| Crystal | Method | Result |
|---|---|---|
| SiO2 (101) [P41212]/orthorhombic PtF4 (100) heterojunction | r2SCAN+rVV10 with HSE06 band edges | ΔEv (SiO2 relative to PtF4) -0.957 eV; ΔEc (SiO2 relative to PtF4) 3.30 eV |
| Cmcm ZrSi2(010) on R-3m LiCoO2(10-14) | r2SCAN+rVV10 | closest atomic contact across the interface 2.15 Å; interfacial dipole -0.176 eV |